Computed values

According to HSE, SiO2 (I-42d) (remark: doubtful: it includes the strain energy of another functional's geometry) has a structural energy difference relative to the C2221 form of -3.25 meV per atom. According to r²SCAN, Cd2Be2S3Se (R3m, rhombohedral) has a low-frequency dielectric constant of 9.1. According to MS-PBEl, AuAg3 (P-6m2, hexagonal) has an atomic volume of 17.1 Å^3/atom. At the GGA-PBEsol level, In3Al2P2Bi3 (R3m, rhombohedral) shows an enthalpy of formation of 0.03 eV/atom.